Calculated properties

| compound | system | functional | remark | result |
|---|---|---|---|---|
| 2H-AlN | defect pair of a titanium-for-aluminum substitution and a magnesium-for-aluminum substitution (Ti_Al–Mg_Al), charge -1, spin 1/2, about Cs symmetry, nucleus: Mg with 4 N at 2.01 to 2.07 Å, part of the defect, 3.0 Å from the atom with the most spin | HSE06 | - | CQ(²⁵Mg) 6.02 MHz; asymmetry of the EFG tensor 0.32; spin density integrated over the atom's Voronoi cell 0.003 electrons |
| amorphous oxide with a metal composition of In:Ga:Zn = 1:4:1 | O atom (bonded to 2 Ga and 1 Zn at 1.79 to 1.97 Å), quenched, defect-free, sample ID 6 | r2SCAN with semicore states | such values missed their lab check; a learned potential made the glass; the sign means little, as η is near 1 | ¹⁷O QCC (C_Q) 3.90 MHz |
| gas-phase ligand exchange MgCp2 + Al(CH3)3 → Mg(CH3)Cp + Al(CH3)2Cp | - | PBE0-D3(BJ) on a saddle from the learned potential OrbMol-v2 | not checked against measurements; DFT didn't confirm this saddle | electronic energy of the transition state for step 1 of 2 on the singlet pathway relative to the separated reactants -19.5 kJ/mol |
| SiH2Cl2 on Pt(111) with one fcc-hollow O per four surface Pt atoms in a (2×2) arrangement | intact molecule, surface coverage 0.94 nm^-2 | vdW-DF2 | not checked against measurements; at best metastable, as a reacted form is lower in r2SCAN+rVV10 | E_slab+ads − E_slab − E_ads,free -0.42 eV |
| clean h-La2O3(0001) surface | C atom (bonded to H, O and 2 C) of intact adsorbed iPrOH, coverage = 0.83/nm2 | r2SCAN ΔSCF on r2SCAN+rVV10 geometries | not checked against measurements | initial-state part of the C 1s shift (relative to C bonded to H, O and 2 C in gaseous iPrOH) 0.12 eV |
| GaSb (F-43m) with 6.25% of the Sb atoms replaced by Te (1.1×10²¹ cm⁻³) | periodic doping, neutral charge state, lattice vectors held at pristine r2SCAN+rVV10 values, SOC off | LAK on r2SCAN geometries | not checked against measurements; the sampled k-points may miss some valleys | electron Fermi energy referenced to the conduction band edge 0.604 eV |
| β-Si3N4(0001) with 6.0 × 10¹⁴ NH2/cm² and 6.0 × 10¹⁴ NH/cm² | etch step (*N)2SiF2 + HCl(g) + NH3(g) → (*N)SiClF2 + *NH + NH3(g) (HCl breaking the Si-N back bond, with NH3 as the proton's relay; once the site has reacted with 1 HF; the site also has a dative bond to *NH2), 1.50 nm² supercell | r2SCAN+rVV10 | - | highest occupied orbital energy of the initial slab on the absolute vacuum scale -4.59 eV; slab conduction band minimum (CBM) including surface states, relative to vacuum, before reaction -0.72 eV |
| bare (-111) surface of monoclinic HfO2 | reaction GaEt3 → GaEt2* + Et* (dissociative adsorption), surface cell area 1.31 nm² | r2SCAN+rVV10 | - | Ga-O bond length of the newly formed bond in the product 1.90 Å; C-Hf bond length of the newly formed bond in the product 2.32 Å |